DFT results

| formula | symmetry | case | functional | local moment of the impurity atom [Bohr magnetons] | defect-induced change in total magnetic moment [Bohr magnetons] |
|---|---|---|---|---|---|
| Co | Fm-3m | Au on Co's site | RPBE | 0.1 | -2.1 |